Calculated properties

## Sr2Ca4TeS5 (C2)
rev-vdW-DF2 results
hole mass (harmonic mean over directions): 0.511 m_e

## Ag₃Pt₄ (No. 139)
DFT (PBEsol) results
volume: 15.6 Å³ per atom

## TiCo2Ge (Fm-3m)
r2SCAN+SOC results
density of states within about 0.2 eV of the Fermi level: 0.207 states/eV per atom
largest spin moment on one atom: 1.175 μB
largest orbital moment on one atom, in size: 0.028 μB

## H₄Rb₄SSe₂Te (No. 8), in the unit cell of Cs₄H₄TeSSe₂
hybrid DFT (HSE06) results
calculated smallest direct gap: 3.369 eV

## MoPt (No. 51), +1% strain along the [001] axis, no transverse cell relaxation
DFT (r2SCAN) results
lowest optical phonon at the zone centre (negative if imaginary): 92.95 cm⁻¹

## BaO₄Zn₃ (No. 65)
DFT (PBEsol) results
lowest optical phonon at the zone centre (negative if imaginary): -85.06 cm⁻¹

## In2Al3As3Bi2 (Imm2)
DFT (r2SCAN) results
energy of formation: -0.27 eV per atom

## AlIn₄N₂P₃ (No. 160)
DFT (r2SCAN) results
energy of formation: -0.24 eV per atom

## Ag₂F₆GaLi (No. 225), in the unit cell of K₂LiGaF₆
hybrid DFT (HSE06) results
calculated band gap: 4.21 eV

## Cu₃Ga₄Ti (No. 123)
MS-PBEl results
density of states within about 0.2 eV of the Fermi level: 0.476 states/eV per atom

## diantimony trioxide (Sb₂O₃) (No. 114)
DD-RSH-CAM+SOC results
calculated band gap: 4.27 eV
measured: Sb2O3 (phase not stated): band gap = 4.2 eV

## GeI₄Si₃Te₄ (No. 1)
HSE12s results
calculated band gap: 1.44 eV

## CsBaP (P4/nmm)
DD-r2SCANH results
calculated band gap: 2.05 eV

## half-Heusler titanium cobalt antimonide, +1.5% isotropic strain within the (001) plane
WC results
remark: doubtful
mean electron mass: 2.22 electron masses

## SnSi5C6 (C222)
RS-DDH results
calculated smallest direct gap: 2.335 eV

## Cu₄HfY (No. 123)
DFT (PBEsol) results
energy of formation: -0.14 eV per atom

## Be₃HgS₂Se₂ (No. 25), -1.6% isotropic strain within the (001) plane
evGW0@r2SCAN results
calculated smallest direct gap: 2.756 eV

## HgPd2Cu3 (P-3m1)
PET-OMat-S (machine-learned potential) results
remark: doubtful: the cell and its end members may not have kept one structure
energy of mixing from PdCu and HgCu in the Pm-3m structure: -33.15 meV/atom

## L12 CrPt₃
DFT (r2SCAN) results
remark: without LO-TO splitting
top optical phonon: 210 cm⁻¹

## ScGaN2 (P2/m), -1.2% biaxial strain in the (100) plane
PET-OMAD-S (machine-learned potential) results
energy relative to the unstrained cell: 4.240 meV/atom
mean in-plane stress, positive in tension: -5.561 GPa

## beta-MoB2 (R-3m)
DFT (PBEsol) results
energy of formation: -0.49 eV per atom
measured: MoB2 (hexagonal, P6/mmm): formation enthalpy = -96.2 kJ/mol, or -0.332 eV/atom (298 K)

## RbSbZn (No. 187)
TASK results
hole mass (harmonic mean over directions): 0.153 m_e

## AgCuSc₂Se₄ (No. 8)
DFT (PBEsol) results
remark: doubtful
mean electronic relative permittivity: 11.74
long-wavelength refractive index (mean over directions): 3.426

## GeLa₂O₉Ti₂ (No. 12)
DFT (PBEsol) results
highest zone-centre vibration of the computed cell: 868.3 cm⁻¹

## La2RuGe (Amm2)
rMS-RPBEl results
density of states within about 0.2 eV of the Fermi level: 0.647 states/eV per atom
mean Fermi velocity: 3.506 10⁵ m/s

## GePb₂Te₃ (No. 164), at a pressure of 4 GPa
DFT (LDA) results
remark: without LO-TO splitting
top optical phonon: 158 cm⁻¹

## indium orthoarsenate (InAsO₄) (No. 63)
DFT (PBEsol) results
lowest optical phonon at the zone centre (negative if imaginary): 85.32 cm⁻¹
mean electronic relative permittivity: 3.795
mean lattice thermal conductivity at 300 K: 8.751 W/(m K)
mean lattice thermal conductivity at 300 K with a single isotope of each element: 8.758 W/(m K)
long-wavelength refractive index (mean over directions): 1.948

## CoPdTiZr (No. 99)
AM05 results
density of states within about 0.4 eV of the Fermi level: 0.923 states/eV per atom

## Si3C (P-3m1)
vdW-DF2 results
density of states within about 0.2 eV of the Fermi level: 0.101 states/eV per atom

## blue gold (AuIn₂), +0.8% strain applied along the [111] axis
r2SCAN+SOC results
density of states within about 0.2 eV of the Fermi level: 0.327 states/eV per atom
mean Fermi velocity: 11.48 10⁵ m/s
energy relative to the unstrained cell: 0.041 meV/atom
uniaxial stress, positive in tension: 0.228 GPa

## Ge2BiSbSe6 (R3)
rVV10 results
shear modulus (Hill average): 15.50 GPa
Young's modulus (Hill average): 39.92 GPa
highest zone-centre vibration of the computed cell: 293.4 cm⁻¹
energy of mixing from GeBiSe3 and GeSbSe3 in the R-3 structure: -0.005 meV/atom
Poisson's ratio (Hill average): 0.287

## manganese(II) metasilicate (MnSiO₃) (No. 148), +0.8% isotropic strain within the (0001) plane
HISS results
lowest optical phonon at the zone centre (negative if imaginary): 179.4 cm⁻¹